First-principles data

TaVCu6Zn4 in #139 was studied in AM05 (remark: doubtful: it includes the strain energy of another functional's geometry), where its mixing enthalpy with respect to P4/mmm TaCu3Zn2 and P4/mmm VCu3Zn2 equals -1.473 meV atom⁻¹.